Relaxed structures from a DFT study of the reaction IrCl(CO)3* → Ir(CO)3* + Cl* on Si-terminated IrSi(011) (axes b < a < c) precovered with 7.6 CH3 per nm²

They can include metastable forms and reference structures, such as a clean host or a free molecule. Learned potentials proposed many of the starting structures, and made any amorphous part.

A slab (C12H36Ir48Si48), relaxed in rev-vdW-DF2 with the first 48 atoms held:
144
Lattice="13.176 0 0 -5.5698 11.9409 0 0 0 25" pbc="T T F"
Si 6.923 2.416 6
Si -0.296 2.818 6
Si 2.237 5.401 6
Si 8.194 5.803 6
Si -2.449 8.386 6
Si 3.507 8.788 6
Si 6.04 11.371 6
Si -1.179 11.774 6
Ir 0.398 0.6 6.788
Ir 4.62 2.107 6.788
Ir 8.888 3.585 6.788
Ir -0.066 5.092 6.788
Ir 4.201 6.571 6.788
Ir 8.423 8.078 6.788
Ir -0.485 9.556 6.788
Ir 3.737 11.063 6.788
Ir 6.696 0.194 7.05
Ir 10.963 1.672 7.05
Ir 2.009 3.179 7.05
Ir 6.277 4.657 7.05
Ir -2.677 6.164 7.05
Ir 1.59 7.643 7.05
Ir 5.812 9.15 7.05
Ir -3.096 10.628 7.05
Si 2.703 0.961 7.837
Si 8.66 1.364 7.837
Si 11.193 3.947 7.837
Si 3.973 4.349 7.837
Si 6.506 6.932 7.837
Si -0.713 7.334 7.837
Si 1.82 9.917 7.837
Si 7.777 10.319 7.837
Si 12.434 0.724 8.916
Si 5.215 1.126 8.916
Si 7.747 3.709 8.916
Si 0.528 4.111 8.916
Si 3.061 6.694 8.916
Si 9.018 7.096 8.916
Si -1.625 9.68 8.916
Si 4.331 10.082 8.916
Ir 10.131 0.415 9.704
Ir 1.222 1.894 9.704
Ir 5.444 3.401 9.704
Ir 9.712 4.879 9.704
Ir 0.758 6.386 9.704
Ir 5.025 7.864 9.704
Ir -3.929 9.371 9.704
Ir 0.339 10.849 9.704
Ir -1.377 2.953 9.941
Ir 2.82 4.475 9.874
Ir 7.109 5.94 9.876
Ir -1.865 7.466 9.927
Ir 2.42 8.918 9.943
Ir -2.261 11.904 9.868
Ir 7.546 1.545 9.959
Ir 6.627 10.448 9.961
Si 3.497 2.258 10.671
Si 9.538 2.665 10.715
Si -1.205 5.253 10.652
Si 4.81 5.629 10.68
Si 7.293 8.229 10.703
Si 0.146 8.61 10.682
Si 2.611 11.232 10.668
Si -4.543 11.597 10.68
Si 1.427 5.395 11.824
Si 0.099 2.01 11.882
Si 5.986 2.412 11.902
Si 8.541 4.971 11.894
Si 3.918 7.983 11.899
Si -3.373 8.4 11.887
Si -0.82 10.959 11.891
Si 5.119 11.35 11.878
Ir 6.743 0.172 12.414
Ir 2.104 3.179 12.431
Ir 6.21 4.735 12.42
Ir -3.135 10.719 12.439
Ir 10.97 1.68 12.607
Ir -0.584 4.237 12.649
Ir -2.71 6.17 12.634
Ir -1.076 8.703 12.644
Ir 4.097 1.212 12.658
Ir 8.212 2.672 12.745
Ir 3.653 5.725 12.694
Ir 7.869 7.223 12.69
Ir 1.617 7.695 12.672
Ir 5.825 9.173 12.7
Ir 3.167 10.186 12.655
Ir 7.433 11.697 12.674
Si -0.354 6.489 13.202
Si 8.885 0.49 13.63
Si 1.851 0.922 13.582
Si 4.256 3.492 13.602
Si 10.32 3.871 13.606
Si 5.623 6.83 13.639
Si 8.185 9.508 13.598
Si 0.85 9.948 13.585
H 12.338 0.242 14.624
C 11.773 1.215 14.558
C -2.94 6.787 14.696
C 5.306 9.614 14.738
C 7.638 3.172 14.765
C 1.947 7.256 14.778
H -2.842 7.876 14.755
H -0.698 1.994 14.868
H 6.719 2.596 14.924
H 7.426 4.242 14.902
H 2.211 6.196 14.927
H 5.383 10.691 14.907
H 4.274 9.306 14.971
H 9.248 6.499 15.088
H 2.777 7.878 15.134
H 10.989 1.096 15.309
H -2.168 6.344 15.338
H 1.067 7.474 15.401
H 5.971 9.107 15.441
C 0.5 10.11 15.447
C 8.757 0.324 15.526
C 1.796 1.028 15.48
H 8.38 2.859 15.498
C 4.292 3.425 15.503
C 10.496 3.909 15.502
C 5.672 6.686 15.534
C 8.463 9.535 15.485
H 0.024 11.088 15.62
H 7.683 0.403 15.746
H -1.663 4.269 15.73
H -3.667 9.814 15.684
H 1.68 2.071 15.807
H 4.16 2.391 15.846
H 5.783 5.623 15.779
H -0.196 9.325 15.777
H 0.988 0.426 15.912
H 2.752 0.645 15.871
H 10.397 2.908 15.933
H 5.224 3.81 15.93
H 3.455 4.031 15.889
H 3.537 11.284 15.874
H 9.776 4.57 15.999
H 4.755 7.053 16.017
H 6.532 7.222 15.96
H 8.265 8.563 15.957
H 7.816 10.289 15.955
H 9.267 1.101 16.11
H 1.415 10.052 16.054
